Calculated properties

Cu2O(SeO4) in Fddd
functional: r²SCAN
net magnetic moment μ: 0.00 μ_B/atom

Be3Zn3P4 in Pm
functional: r²SCAN
net magnetic moment μ: 0.00 μ_B/atom

TaMoO4 in Cmmm
functional: r²SCAN
net magnetic moment μ: 0.00 μ_B/atom

Fe2SBr2 in Fmm2
functional: r²SCAN
net magnetic moment μ: 0.00 μ_B/atom

ZrFe5Ge in P63/mmc
functional: r²SCAN
net magnetic moment μ: 0.00 μ_B/atom

CaCuGe3 in Cmmm
functional: r²SCAN
net magnetic moment μ: 0.00 μ_B/atom

Ta2Se5 in Pm
functional: r2SCAN+rVV10
net magnetic moment μ: 0.00 μ_B/atom

YRh2PdPt4Al4 in I4/mmm
functional: r²SCAN
net magnetic moment μ: 0.00 μ_B/atom

Ba2Tc3O8 in Cmmm
functional: PBE0
net magnetic moment μ: 0.00 μ_B/atom

CaAgCuCl4 in P4122
functional: r²SCAN
net magnetic moment μ: 0.00 μ_B/atom

cubic Cs3Sb in Fm-3m
functional: r2SCAN+rVV10
net magnetic moment μ: 0.00 μ_B/atom

MgBe(SeO4)2 in P-4
functional: r²SCAN
net magnetic moment μ: 0.00 μ_B/atom

Bi2GeS5 in C2/m
functional: r2SCAN+rVV10
net magnetic moment μ: 0.00 μ_B/atom

Li2FeTe2 in C2/m
functional: r²SCAN
net magnetic moment μ: 0.00 μ_B/atom

GaTa3N6 in P4/nmm
functional: r²SCAN
net magnetic moment μ: 0.00 μ_B/atom

Rb3LiGe2Si2 in Pnma
functional: r²SCAN
net magnetic moment μ: 0.00 μ_B/atom